Computed values

r²SCAN+rVV10//rev-vdW-DF2 run on NH2NH adsorbed on Mo(110) precovered with 1.1 PhMe per nm², simulation cell of 1.75 nm² in the surface plane (remark: the same calculation in rev-vdW-DF2 missed its lab check on clean surfaces; the clean surface's cell may differ in width) finished: adsorption energy difference from the bare surface (positive if weaker) = 0.15 eV
r²SCAN+rVV10//rev-vdW-DF2 run on Ni(iPr-amd)2 adsorbed on Ni/Si-terminated NiSi(111) precovered with 3.9 Cl per nm², 1.54 nm² cell, iPr-amd: N,N'-diisopropylacetamidinate (remark: the same calculation in rev-vdW-DF2 missed its lab check on clean surfaces; the surface itself rearranges; the layer rearranges into a higher form than its reference, and a lower one may exist; an adsorbed state may be short-lived; the search may have missed a lower arrangement of the layer; it binds differently on the clean surface) finished: adsorption energy difference from the bare surface (positive if weaker) = 1.32 eV
optB88-vdW//rev-vdW-DF2 run on SiH3 on iPr-amd-precovered Co/Si-terminated CoSi(100) (1.3 iPr-amd/nm²), 1.56 nm² cell, iPr-amd: N,N'-diisopropylacetamidinate (remark: the same calculation in rev-vdW-DF2 missed its lab check on clean surfaces; the clean surface's cell may differ in width) finished: adsorption energy difference from the bare surface (positive if weaker) = -0.18 eV
rev-vdW-DF2 run on SiH2I on the Si-terminated tetragonal WSi2(112) surface at an initial O coverage of 12.9 atoms/nm², simulation cell of 1.24 nm² in the surface plane (remark: this method missed its lab check on clean surfaces; the surface itself rearranges; an adsorbed state may be short-lived; may include a further rebuilding of the surface) finished: adsorption energy difference from the bare surface (positive if weaker) = 0.58 eV
RPBE//rev-vdW-DF2 run on CH2OH on Ir(211) with 1.6 preadsorbed MeCp ligands per nm², simulation cell of 1.82 nm² in the surface plane (remark: the same calculation in rev-vdW-DF2 missed its lab check on clean surfaces; an adsorbed state may be short-lived; the clean surface's cell may differ in width) finished: adsorption energy difference from the bare surface (positive if weaker) = 0.16 eV
rev-vdW-DF2 run on SiH3SiH2 adsorbed on Ni-terminated δ-Ni2Si(100) (axes b < a < c) precovered with 5.7 CO per nm², simulation cell of 1.05 nm² in the surface plane (remark: this method missed its lab check on clean surfaces; the layer rearranges into a higher form than its reference, and a lower one may exist; a bond is so stretched that an adsorbate may be little more than its pieces) finished: adsorption energy difference from the bare surface (positive if weaker) = 1.29 eV
optB88-vdW//rev-vdW-DF2 run on CH3CH(CH3)OH on Cp-precovered Rh(111) (1.9 Cp/nm²), simulation cell of 1.57 nm² in the surface plane (remark: the same calculation in rev-vdW-DF2 missed its lab check on clean surfaces; the clean surface's cell may differ in width) finished: adsorption energy difference from the bare surface (positive if weaker) = 0.09 eV
optB88-vdW//rev-vdW-DF2 run on atomic H adsorbed on Si-terminated tetragonal MoSi2(112) precovered with 7.3 H per nm², 1.65 nm² cell (remark: the same calculation in rev-vdW-DF2 missed its lab check on clean surfaces; the clean surface's cell may differ in width) finished: adsorption energy difference from the bare surface (positive if weaker) = 0.28 eV
RPBE//rev-vdW-DF2 run on Al(CH3)2Cl adsorbed on Al-terminated RuAl(100) precovered with 3.1 (Cp) per nm², 1.61 nm² cell (remark: the same calculation in rev-vdW-DF2 missed its lab check on clean surfaces; the clean surface's cell may differ in width; it binds differently on the clean surface) finished: adsorption energy difference from the bare surface (positive if weaker) = 0.77 eV
optB88-vdW//rev-vdW-DF2 run on SiH3N(CH3)2 adsorbed on Si-terminated MnP-structured RhSi(011) (b < a < c) precovered with 10.1 F nm⁻², simulation cell of 1.58 nm² in the surface plane (remark: the same calculation in rev-vdW-DF2 missed its lab check on clean surfaces; the surface itself rearranges; the layer rearranges into a lower form than its reference; it may split as it lands; an adsorbed state may be short-lived; the layer has a lower arrangement that the search missed; may include a further rebuilding of the surface; it binds differently on the clean surface) finished: adsorption energy difference from the bare surface (positive if weaker) = 0.65 eV
optB88-vdW//rev-vdW-DF2 run on TiI4 on the Si-terminated TiSi2(111) slab (Strukturbericht C54, initial I adatom density 5.9 per nm²), simulation cell of 1.36 nm² in the surface plane (remark: the same calculation in rev-vdW-DF2 missed its lab check on clean surfaces; an adsorbed state may be short-lived; the layer has a lower arrangement that the search missed; it binds differently on the clean surface) finished: adsorption energy difference from the bare surface (positive if weaker) = 0.64 eV
rev-vdW-DF2 run on CH3C(CH2)CH3 adsorbed on Al-terminated θ-CuAl2(001) precovered with 2.7 (Cp) per nm², 1.83 nm² cell (remark: this method missed its lab check on clean surfaces; the clean surface's cell may differ in width; it binds differently on the clean surface) finished: adsorption energy difference from the bare surface (positive if weaker) = 0.49 eV